First-principles data

NbSeS (P-3m1), ordered P-3m1 structure with 38% unlike-atom pairs by r2SCAN+D3(BJ) → enthalpy of formation -1.10 eV per atom
W2TiO6 (P-6m2) by r2SCAN+rVV10 → enthalpy of formation -2.29 eV per atom
SbAl4PAs4 (Imm2) by DFT-PBEsol → enthalpy of formation -0.23 eV per atom
MgSiO3 post-perovskite (Cmcm) by TPSS (remark: doubtful: it includes the strain energy of another functional's geometry) → enthalpy of formation -2.71 eV per atom; vs experiment: MgSiO3 (I): formation enthalpy -1548.9 kJ/mol (298.15 K, HF solution calorimetry)
GaBiTe (Pnma) by vdW-DF-cx (remark: doubtful: it includes the strain energy of another functional's geometry) → enthalpy of formation -0.21 eV per atom
HfPd2Se6 (C2/m) by hybrid DFT (HSE06) (remark: doubtful: it includes the strain energy of another functional's geometry) → enthalpy of formation -0.68 eV per atom
MgCuInTe3 (Cm) by hybrid DFT (HSE06) → enthalpy of formation -0.61 eV per atom
Cu2CdSnTe4 (I-42m) by BEEF-vdW → enthalpy of formation -0.22 eV per atom